{"formula": "Sr6As2NS", "sg": "P21/c", "xc": "r2SCAN+rVV10", "states at the Fermi level per eV per atom of its element (Sr 4d)": 0.31, "states at the Fermi level per eV per atom of its element (As 4s)": 0.020, "states at the Fermi level per eV per atom of its element (As 4p)": 0.094, "states at the Fermi level per eV per atom of its element (N 2p)": 0.036, "states at the Fermi level per eV per atom of its element (S 3p)": 0.038}